Task: estimate the WC result for PbSnCdCa4 (R3m) ((1+1) SL).
Answer: volume 31 A^3/atom

Task: estimate the DFT-LDA result for B19 IrW (remark: doubtful: it includes the strain energy of another functional's geometry).
Answer: formation enthalpy -0.3 eV per atom

Task: estimate the HSE result for Cd2MgCaSr2Sb2As2 (Cm).
Answer: crystal density 5.099 g/cm^3, average nearest-neighbor distance 2.917 angstrom, unit-cell parameter a 17.96 angstrom, b-axis lattice constant 4.452 angstrom, unit-cell parameter c 6.987 angstrom and β (conventional cell) 90.47 degrees

Task: estimate the PET-OMAD-S (machine-learned potential) result for PbSnCa2AsP (Pm) ((2+2) SL).
Answer: bulk modulus B 44 GPa